{"compound": "Pd2YLaMg2Si4", "space_group": "C222, orthorhombic", "method": "r2SCAN meta-GGA", "volume [Å³ per atom]": 18.6}
{"compound": "KSbTe2", "space_group": "R-3m", "method": "HLE17", "electron effective mass [electron masses]": 0.20}
{"compound": "TiMnRhPb", "space_group": "F-43m", "method": "vdW-DF3-opt1", "density of states within about 0.2 eV of the Fermi level [states/eV per atom]": 0.413, "mean Fermi velocity [10⁵ m/s]": 1.524, "shear modulus (Hill average) [GPa]": 73.07, "Young's modulus (Hill average) [GPa]": 193.7, "elastic constant C11 [GPa]": 270.4, "elastic constant C12 [GPa]": 141.7}
{"compound": "VW2C2Si", "space_group": "Amm2, orthorhombic", "method": "HSEsol+SOC", "calculated band gap [eV]": 0.00}
{"compound": "Sc2InYTe2", "space_group": "P4mm, tetragonal", "system": "+1.6% biaxial strain in the (001) plane", "method": "PET-OMat-S (machine-learned potential)", "volume [Å³ per atom]": 27.4}
{"compound": "Cs2Sb2STe3", "space_group": "P1, triclinic", "method": "GGA-PBEsol", "bulk modulus [GPa]": 11}
{"compound": "AlGaInP3", "space_group": "P3m1, trigonal", "system": "+0.5% biaxial strain in the (0001) plane", "method": "PET-OMAD-S (machine-learned potential)", "mean lattice thermal conductivity at 300 K [W/(m K)]": 30.32, "lattice thermal conductivity across the c axis at 300 K [W/(m K)]": 34.91, "lattice thermal conductivity along the c axis at 300 K [W/(m K)]": 21.15, "mean lattice thermal conductivity at 300 K with a single isotope of each element [W/(m K)]": 30.76}
{"compound": "BaSnHgO2Cl2", "space_group": "Cm", "method": "r2SCAN meta-GGA", "formation energy [eV per atom]": -1.73}
{"compound": "MnPb", "space_group": "P213", "method": "optB86b-vdW", "density of states within about 0.2 eV of the Fermi level [states/eV per atom]": 1.003, "spin polarisation near the Fermi level [%]": -48.49, "largest spin moment on one atom [μB]": 3.656}
{"compound": "AlSiCN", "space_group": "P3m1, trigonal", "system": "-0.8% uniaxial strain along [11-20]", "method": "DFT-LDA", "energy relative to the unstrained cell [meV/atom]": 0.847, "uniaxial stress, positive in tension [GPa]": -3.335}
{"compound": "AlScCu2Cl8", "space_group": "C2, monoclinic", "method": "r2SCAN+D3(BJ)", "volume [Å³ per atom]": 24.4}
{"compound": "SnInAgO4", "space_group": "I-4, tetragonal", "method": "GGA-PBEsol", "shear modulus (Hill average) [GPa]": 6.88, "Young's modulus (Hill average) [GPa]": 19.70, "elastic constant C11 [GPa]": 59.60, "elastic constant C12 [GPa]": 54.51, "elastic constant C13 [GPa]": 47.49, "elastic constant C33 [GPa]": 45.72}
{"compound": "GaKTe2", "space_group": "I4/mcm, tetragonal", "method": "BEEF-vdW", "remark": "without LO-TO splitting", "highest zone-center phonon [cm⁻¹]": 203}
{"compound": "Ga3AlY4O12", "space_group": "P-1, triclinic", "method": "GGA-PBEsol", "shear modulus (Hill average) [GPa]": 93.83, "Young's modulus (Hill average) [GPa]": 242.7, "highest zone-centre vibration of the computed cell [cm⁻¹]": 668.8, "energy of mixing from YGaO3 and YAlO3 in the Pnma structure [meV/atom]": 3.895, "Poisson's ratio (Hill average)": 0.293, "longitudinal speed of sound in a polycrystal [km/s]": 7.277}
{"compound": "LaCuSi2", "space_group": "R-3m", "method": "r2SCAN+rVV10", "remark": "doubtful: it includes the strain energy of another functional's geometry", "formation energy [eV per atom]": -0.52}
{"compound": "Rh2Pt", "space_group": "P-3m1, trigonal", "system": "on the lattice of PtPd2", "method": "r2SCAN meta-GGA", "resistivity times mean free path, ρλ (along c) [10⁻¹⁶ Ω m²]": 4.513}
{"compound": "In3Al2P4Sb", "space_group": "Imm2", "method": "GGA-PBEsol", "lowest optical phonon at the zone centre (negative if imaginary) [cm⁻¹]": 39.69, "mean lattice thermal conductivity at 300 K [W/(m K)]": 15.15, "mean lattice thermal conductivity at 300 K with a single isotope of each element [W/(m K)]": 15.22}
{"compound": "Al4CO4", "space_group": "Cmc2_1, orthorhombic", "system": "+1% biaxial strain in the (001) plane", "method": "r2SCAN meta-GGA", "energy relative to the unstrained cell [meV/atom]": 1.977, "mean in-plane stress, positive in tension [GPa]": 2.542}
{"compound": "Al4CoPtRh2", "space_group": "R-3m, rhombohedral", "method": "r2SCAN meta-GGA", "magnetic moment [μB per atom]": 0.20}
{"compound": "Bi2LaO4I", "space_group": "P4/mmm, tetragonal", "method": "LAK", "calculated smallest direct gap [eV]": 2.255}
{"compound": "Zn3CdS3Te", "space_group": "P3m1, trigonal", "method": "PET-MAD-S 1.6 (machine-learned potential)", "formation energy [eV per atom]": -0.81}
{"compound": "CrVNb4C2N4", "space_group": "Cm, monoclinic", "method": "AM05", "density of states within about 0.4 eV of the Fermi level [states/eV per atom]": 0.403}
{"compound": "WH", "space_group": "P6_3/mmc, hexagonal", "system": "-3% biaxial strain in the (0001) plane", "method": "LAK", "volume [Å³ per atom]": 8.7}
{"compound": "Au4MnHf", "space_group": "C2/m, monoclinic", "system": "+1.5% shear strain between [010] and [100]", "method": "HSE06 hybrid DFT", "calculated band gap [eV]": 0.00}